- tetragonal SrTiO3 (I4/mcm), Os on Ti's site, charge +1, spin 3/2, about C1 symmetry, nucleus: O with 1 Os at 1.93 Å, 1 Ti at 2.05 Å and 2 Sr at 2.66 to 2.76 Å, 1.93 Å from the atom with the most spin, mean of 2 alike: HSE06 (remark: some of the distortion may be the host's own) ¹⁷O A<sub>iso</sub> -3.00 MHz, ¹⁷O anisotropic hfi parameter (A∥ − a)/2 4.42 MHz, ¹⁷O quadrupolar coupling constant C<sub>Q</sub> -4.16 MHz, EFG asymmetry parameter η 0.03, N↑ − N↓ in the atom's Voronoi cell 0.160 electrons, atomic s spin population ρ<sub>s</sub> (PAW sphere) 0.002 electrons
- hydroxylated monoclinic HfO<sub>2</sub>(-111) surface (2.3 terminal OH/nm², 2.3 bridging OH/nm²), C atom (bonded to H, 2 C and Hf; one of 10 alike) of intact adsorbed HfCp2Cl2, at a coverage of 0.76/nm²: PBEsol ΔSCF on r2SCAN+rVV10 geometries (remark: its lab check passed, but had no case like this) C 1s BE (vs. E<sub>vac</sub> of the adsorbate-free surface, one-point calibration to experiment) 289.66 eV
- rock-salt CaO with 1 Zn for Ca in 16 formula units, stress-free, space group Im-3m, pseudocubic axes a ≤ b ≤ c: LDA (remark: the same calculation in PBEsol on the r2SCAN+rVV10 structure missed its lab check; functionals give different space groups) high-frequency dielectric constant along a 3.97, relative permittivity at optical frequencies for E ∥ b 3.97, optical-frequency dielectric constant for E ∥ c 3.97
- amorphous GaZnO_x (Ga/Zn = 1/1), O atom (bonded to 2 Ga and 1 Zn at 1.85 to 2.00 Å), quenched structure 5, no defects: HSE06 on r2SCAN geometries (remark: such values missed their lab check; a learned potential made the glass; the sign means little, as η is near 1) ¹⁷O NMR quadrupolar coupling parameter C_Q -4.11 MHz
- Rh(C<sub>2</sub>H<sub>4</sub>)(acac) + HF → RhH(C<sub>2</sub>H<sub>4</sub>)(acac)F (gas phase, oxidative addition), acac: acetylacetonate: ωB97X-D3(BJ) entropy change from separated reactants to the transition state on the singlet potential energy surface at 298 K and 1 bar -143.4 J/(mol K), ZPE contribution to ΔH‡ relative to the separated reactants on the singlet surface 0.4 kJ mol⁻¹
- HfZrO4 (Pc), Ga on Hf's site next to Y on Zr's site, polar orthorhombic phase, Hf and Zr in alternate (001) planes, charge -1, spin 1/2, about C1 symmetry, nucleus: Hf with 7 O at 2.03 to 2.29 Å, 2.29 Å from the atom with the most spin: PBEsol on HSE06 geometries (remark: this charge is never the stable one; the isotropic part lacks core polarization) isotropic hyperfine coupling constant of ¹⁷⁷Hf -12.8 MHz, axial part (A∥ − A<sub>iso</sub>)/2 of the ¹⁷⁷Hf hyperfine tensor -0.33 MHz
- amorphous Ta2O5 between TiN(001) electrodes, Ta atom (bonded to 7 O at 1.84 to 2.75 Å; 4.8 Å into the amorphous Ta2O5 from the electrode's outer plane) in a stack: r²SCAN (remark: one small model of the interface) ground-state QTAIM charge of Ta 2.97 e
- solid W(C9H14N2)(CO)5 (C9H14N2 has SMILES C=CCN1[C-]=[N+](CC=C)CC1), 4 formula units per primitive cell of the P21/c molecular crystal: rev-vdW-DF2 (remark: this method missed its lab check on differences between like compounds; this functional's sublimation energies depend on the pseudopotentials) magnitude of the static lattice energy (vibrations neglected) 131.0 kJ mol⁻¹, ΔH<sub>subl</sub> at T = 298 K 125.8 kJ mol⁻¹, E<sub>coh</sub> (relative to isolated molecules at the in-crystal geometry) 135.2 kJ mol⁻¹, ΔE<sub>intra</sub> (crystal conformation → relaxed gas-phase conformation) -4.2 kJ mol⁻¹